First-principles data

HfSi2O6 (C222) was studied in PBE, where its lowest zone-center optical phonon frequency (negative if imaginary) equals -59.02 cm^-1.

Within PBEsol, sodium niobate (Amm2) is found to have a lowest zone-center optical phonon frequency (negative if imaginary) of 54.13 cm^-1.

Within SevenNet-0 (machine-learned potential), Nb3TiO8 (C222) (remark: doubtful: it relaxed to a cell whose proportions differ from the given one's by over 8%) is found to have a lowest zone-center optical phonon frequency (negative if imaginary) of -105.7 cm^-1.

ZnHfO3 (R3c) was studied in PET-MAD-S 1.6 (machine-learned potential), where its lowest zone-center optical phonon frequency (negative if imaginary) equals 75.37 cm^-1.

Within PBE, 2H-aluminum phosphide is found to have a lowest zone-center optical phonon frequency (negative if imaginary) of 105.3 cm^-1 and an orientationally averaged electronic relative permittivity ε_r,∞ of 8.201. Experiment gives AlP (F-43m) an electronic permittivity of 7.5 (300 K).

Within PBE, Li3In (Pm-3m) is found to have a lowest zone-center optical phonon frequency (negative if imaginary) of 183.8 cm^-1.

Within PBE, In3PSb2 (I-4m2) (+1% biaxial strain in the (001) plane) is found to have a lowest zone-center optical phonon frequency (negative if imaginary) of 36.17 cm^-1.

tausonite (strontium titanate) (+0.8% biaxial strain in the (110) plane) was studied in PBEsol, where its lowest zone-center optical phonon frequency (negative if imaginary) equals -128.1 cm^-1.

Within SevenNet-l3i5 (machine-learned potential), ThNi2Ge2 (I4/mmm) (+0.75% biaxial strain in the (001) plane) is found to have a lowest zone-center optical phonon frequency (negative if imaginary) of -54.35 cm^-1.

Within MACE-MPA-0 (machine-learned potential), BaSrIrO4 (I4mm) is found to have a lowest zone-center optical phonon frequency (negative if imaginary) of 78.79 cm^-1.

Within MACE-MPA-0 (machine-learned potential), Zr3NbTi4Si8 (Pmm2) is found to have a lowest zone-center optical phonon frequency (negative if imaginary) of -52.69 cm^-1.

Within PBEsol, Pb2SbNbO6 (Amm2) is found to have a lowest zone-center optical phonon frequency (negative if imaginary) of -234.9 cm^-1.

CsLiTa2O6 (P4/mmm) was studied in PBEsol, where its lowest zone-center optical phonon frequency (negative if imaginary) equals -209.8 cm^-1 and its orientationally averaged electronic relative permittivity ε_r,∞ equals 5.912.

NbAlN2 (P-3m1) (+2.4% biaxial strain in the (0001) plane, other dimensions held) was studied in r²SCAN, where its lowest zone-center optical phonon frequency (negative if imaginary) equals 187.4 cm^-1.

Ba6AgIn (P-6m2) was studied in PBEsol, where its lowest zone-center optical phonon frequency (negative if imaginary) equals -43.92 cm^-1.

Within PBEsol, Ga2O3 (R-3) is found to have a lowest zone-center optical phonon frequency (negative if imaginary) of 131.9 cm^-1, an orientationally averaged electronic relative permittivity ε_r,∞ of 4.190, a directionally averaged long-wavelength refractive index of 2.047 and an optical birefringence (extraordinary minus ordinary) of -0.093. In experiments on Ga2O3 (C2/m), the electronic permittivity is 3.7 (square of refractive index). In experiments on Ga2O3 (β, C2/m), the refractive index is 1.95 (at 800 nm, approximate, anisotropy very small).